First-principles data

## RuRh [P-6m2], (11-20) surface, thickness t = 4.0 Å
RPBE results
DOS within ~0.2 eV of EF: 2.244 states/eV per atom

## Fe3Co [Cmmm], (010) surface, thickness t = 5.9 Å
DFT (PBE) results
DOS within ~0.2 eV of EF: 0.932 states/eV per atom
near-EF spin polarization: -41.65 %
largest single-site spin moment (m_max): 2.604 μB

## fcc gold, (111) surface, thickness t = 9.5 Å
DFT (PBEsol) results
DOS within ~0.2 eV of EF: 0.310 states/eV per atom

## W2Si3Ge [Amm2], (010) surface, 9.2 Å film
PW91 results
remark: doubtful
DOS within ~0.2 eV of EF: 0.501 states/eV per atom

## InAlBi2 [Amm2], (010) surface, thickness t = 9.1 Å
DFT (PBEsol) results
DOS within ~0.2 eV of EF: 0.630 states/eV per atom

## NiAgCu2 [I-4m2]
r2SCAN+rVV10 results
DOS within ~0.2 eV of EF: 0.450 states/eV per atom
mean Fermi velocity ⟨vF⟩: 6.006 10⁵ m/s

## MgAg2La [Fm-3m], (110) surface, 7.6 Å film
r2SCAN+D4 results
DOS within ~0.2 eV of EF: 0.639 states/eV per atom

## LaNi2Ge2 [I4/mmm]
r2SCAN meta-GGA results
DOS within ~0.2 eV of EF: 0.748 states/eV per atom

## HfTaN2 [P-6m2], (11-20) surface, thickness t = 4.6 Å
DFT (PBE) results
DOS within ~0.2 eV of EF: 0.705 states/eV per atom

## V2CN [P4/mmm], (110) surface, 6.2 Å film
DFT (PBE) results
DOS within ~0.2 eV of EF: 0.906 states/eV per atom

## B1 hafnium nitride
DFT (PBE) results
DOS within ~0.2 eV of EF: 0.314 states/eV per atom
mean Fermi velocity ⟨vF⟩: 10.65 10⁵ m/s

## LaCoSi [P4/nmm], (100) surface, thickness t = 6.1 Å
DFT (PBE) results
DOS within ~0.2 eV of EF: 0.913 states/eV per atom
largest single-site spin moment (m_max): 0.001 μB

## Li2Sn5 [P4/mbm], (100) surface, thickness t = 5.1 Å
vdW-DF-cx results
DOS within ~0.2 eV of EF: 0.416 states/eV per atom

## C54 titanium digermanide [Fddd], (001) surface, thickness t = 8.7 Å
DFT-LDA results
DOS within ~0.2 eV of EF: 0.927 states/eV per atom

## PtNiGeSi [P21/m]
DFT (PBE) results
DOS within ~0.2 eV of EF: 0.372 states/eV per atom

## MgCu [P4mm], (110) surface, thickness t = 4.4 Å
r2SCAN meta-GGA results
remark: doubtful
DOS within ~0.2 eV of EF: 0.416 states/eV per atom

## SnCuO2 [P4mm]
DFT-LDA results
remark: doubtful: it relaxed to a cell whose proportions differ from the given one's by over 8%
DOS within ~0.2 eV of EF: 0.469 states/eV per atom
mean Fermi velocity ⟨vF⟩: 3.329 10⁵ m/s

## tungsten [Im-3m]
r2SCAN+rVV10 results
DOS within ~0.2 eV of EF: 0.389 states/eV per atom
mean Fermi velocity ⟨vF⟩: 8.660 10⁵ m/s

## NbFe6Ge6 [P6/mmm], (10-11) surface, thickness t = 7.7 Å
DFT (PBE) results
DOS within ~0.2 eV of EF: 0.955 states/eV per atom
near-EF spin polarization: -13.55 %
largest single-site spin moment (m_max): 2.257 μB

## hcp lutetium, (11-20) surface, thickness t = 10.4 Å
DFT (PBEsol) results
DOS within ~0.2 eV of EF: 1.714 states/eV per atom

## ZrOs [Pm-3m], (110) surface, thickness t = 9.3 Å
r2SCAN meta-GGA results
DOS within ~0.2 eV of EF: 0.703 states/eV per atom

## NiMn [R-3m], (10-10) surface, thickness t = 3.5 Å
DFT (PBEsol) results
remark: doubtful
DOS within ~0.2 eV of EF: 2.190 states/eV per atom

## Ni2GaBi [Pmc21]
RPBE results
DOS within ~0.2 eV of EF: 0.343 states/eV per atom

## ZrTiGe2 [R-3m]
revPBE results
DOS within ~0.2 eV of EF: 0.264 states/eV per atom
mean Fermi velocity ⟨vF⟩: 3.754 10⁵ m/s

## TiHfCN [P4/mmm], (110) surface, thickness t = 4.5 Å
DFT (PBEsol) results
DOS within ~0.2 eV of EF: 0.328 states/eV per atom

## AuCuSn8 [C222], (010) surface, thickness t = 11.8 Å
PBE+rVV10L results
remark: doubtful
DOS within ~0.2 eV of EF: 0.520 states/eV per atom

## sodium zinc antimonide [P4/nmm], (100) surface, thickness t = 11.2 Å
DFT (PBE) results
DOS within ~0.2 eV of EF: 0.073 states/eV per atom

## Pd2GeSi [P21/m], (010) surface, 7.0 Å film
DFT (PBE) results
remark: doubtful
DOS within ~0.2 eV of EF: 0.409 states/eV per atom

## L10 TiGa [P4/mmm], (110) surface, 9.8 Å film
DFT (PBEsol) results
DOS within ~0.2 eV of EF: 0.817 states/eV per atom

## RuMo [R-3m], (11-20) surface, thickness t = 8.3 Å
DFT (PBEsol) results
DOS within ~0.2 eV of EF: 1.059 states/eV per atom

## tin carbide [P3m1]
DFT-LDA results
DOS within ~0.2 eV of EF: 0.090 states/eV per atom

## CoNiAl2 [Pmm2], (110) surface, thickness t = 8.7 Å
DFT (PBE) results
DOS within ~0.2 eV of EF: 0.872 states/eV per atom